Computed values

Rb₂PbSnGeSe₄ (Cm, no. 8) by DFT (r2SCAN) -> energy of mixing from Rb2PbSn2Se4 and Rb2PbGe2Se4 in the C2/m structure -3.529 meV/atom